DFT results

Formula, Space group, Functional, Remark, Mixing enthalpy with respect to R3m Ge₉Si and R3m Ge₉Sn [meV atom⁻¹]
ordered Ge₀.₉Sn₀.₀₅Si₀.₀₅, #8, r2SCAN+D3(BJ), doubtful: it includes the strain energy of another functional's geometry, -0.817